Simulation summary

## In-Ga-Zn oxide (amorphous, 2:1:3 metal atomic ratio), O atom (bonded to 2 Ga and 1 Zn; 3.11 Å from the defect) at an O vacancy holding two H (charge +2; as one H on metal and a hydroxyl; the missing O was bonded to 2 In and 2 Zn; nearest metals In at 2.1 Å, In at 2.2 Å, Zn at 2.6 Å, Zn at 3.1 Å and Zn at 3.2 Å)
LAK on r2SCAN geometries results
remark: such values missed their lab check; a learned potential made the glass
quadrupole coupling C_Q of ¹⁷O: 4.65 MHz

## H<sub>2</sub>O(ads) on Ru(0001) at a preadsorbed dmpd coverage of 1.3 nm⁻², 1.59 nm² cell, dmpd: 2,4-dimethylpentadienyl
rev-vdW-DF2 results
shortest bond from adsorbate O to surface Ru: 2.33 Å
O-H bond length within the adsorbate: 0.98 Å

## Mg3CdTe4 (space group P-43m), Ta on Cd's site, an ordered alloy
DD-RSH-CAM results
distance from the Ta atom to its nearest neighbour, Te (charge +3): 2.60 Å
displacement of the Ta atom from the lattice site (charge +3): 0.03 Å
distance from the Ta atom to its nearest neighbour, Te (charge +1): 2.76 Å
displacement of the Ta atom from the lattice site (charge +1): 0.01 Å
distance from the Ta atom to its nearest neighbour, Te (charge 0): 2.79 Å
displacement of the Ta atom from the lattice site (charge 0): 0.10 Å

## clean W(110), band of the Mo-O stretch of O bonded to Mo and W (one mode per cell) at the reacting site after the step MoOCl4 → MoOCl3* + Cl*, lateral cell size 1.1 nm²
rev-vdW-DF2 results
remark: not checked against measurements; the product may have lower forms
infrared intensity (per cell, field normal to the surface): 0.1 km/mol

## wurtzite AlN, V<sub>Al</sub>–C<sub>N</sub> complex, total magnetic moment 1 μB for q = +1 and 0 μB for q = 0, metastable configuration at q = +1
r²SCAN results
remark: it has rearranged away from the named sites; one charge is never the lowest (negative U); the same atoms are lower as another defect; such values missed their lab check
emission width at 0 K (electron capture at charge +1): 0.56 eV
emission width at 0 K (hole capture at charge 0): 0.45 eV

## single O atom with free-standing divacancy-containing graphene
r2SCAN+rVV10 results
remark: not checked against measurements; roughly relaxed, and needn't be a minimum or a saddle
energy relative to the free atom (held at the neck of the widest channel): -5.41 eV

## In-Ga-Zn oxide (amorphous, 1:2:1 metal atomic ratio), O atom (bonded to 3 Ga; 3.62 Å from the defect) at an O vacancy holding one H (charge +1; as H on metal; the missing O was bonded to 1 In, 1 Ga and 1 Zn; nearest metals Ga at 1.8 Å, Zn at 2.3 Å, In at 2.6 Å, Ga at 3.2 Å and Zn at 3.3 Å)
LAK on r2SCAN geometries results
remark: such values missed their lab check; a learned potential made the glass
quadrupole coupling C_Q of ¹⁷O: 4.79 MHz

## six-coordinated surface site of GaF<sub>3</sub>(01-12), reaction Ga(C2H5)2* + F* + C2H6(g) → Ga(C2H5)3* + HF(g) at a top Ga atom (originally bonded to 6 F), lateral cell area of 2.01 nm²
rev-vdW-DF2//r2SCAN+rVV10 results
remark: not checked against measurements; a state may be metastable
reaction energy of the ligand's uptake: 1.09 eV

## Si–O bond cleavage in SiF<sub>3</sub>-OHf(OH)<sub>3</sub> (hafnium silicate cluster model) by HF with H<sub>3</sub>O⁺ in aqueous solution, associative mechanism, 3 additional explicit waters, preformed etchant complex at 1 mol/L
ωB97M-V/C-PCM//B3LYP-D4 results
remark: this method missed its lab check; includes the metal's uptake of water; the metal may hold too few waters; forms with a further bridge, which can be much lower, were left out
Gibbs energy of the reactant complex relative to the separated reactants (25 °C): -105.7 kJ/mol
Gibbs energy of the first transition state relative to the separated reactants (Si-F forms, 25 °C): -64.1 kJ/mol
Gibbs energy of the first intermediate relative to the separated reactants (adduct, 25 °C): -102.2 kJ/mol
Gibbs energy of the second transition state relative to the separated reactants (2 H transfers, 25 °C): -66.5 kJ/mol
Gibbs energy of the second intermediate relative to the separated reactants (adduct, 25 °C): -76.0 kJ/mol
Gibbs energy of the third transition state relative to the separated reactants (Si-O forms, 25 °C): -68.3 kJ/mol

## adsorbed atomic O on (211)-oriented iridium precovered with 1.6 × 10¹⁴ EtCp ligands/cm², simulation cell of 1.82 nm² in the surface plane
rev-vdW-DF2 results
remark: this method missed its lab check on clean surfaces
formation energy (against H2O(g) and H2(g)): -0.26 eV

## a-InGaO (In:Ga = 3:1), In atom (neighbours O at 2.16, 2.17, 2.20, 2.27, 2.33 and 2.33 Å; nearest metal In at 3.31 Å; 2.8 Å from the defect) at interstitial H (charge +1; as a hydroxyl; nearest metals In at 2.7 Å, In at 2.7 Å, In at 2.8 Å, Ga at 3.1 Å and In at 3.5 Å)
HSE06 ΔSCF on r2SCAN geometries results
remark: not checked against measurements; a learned potential made the glass; without the cell's charged background, about 0.2 eV higher per unit of positive charge
core-level In 3d binding-energy shift (relative to its element's mean in the defect-free film): 0.62 eV

## bare GaN(10-10), band of the skeletal bend at N bonded to two C and Ga (mixed with the Ga-N stretch of N bonded to two C and Ga; skeletal bend at Ga bonded to four N; one mode per cell) at the reacting site after the step SiMe3(NMe2) → SiMe3* + NMe2*, 1.0 nm² cell
r2SCAN+rVV10 results
remark: the product may have lower forms
share of the named motion in the band: 41 %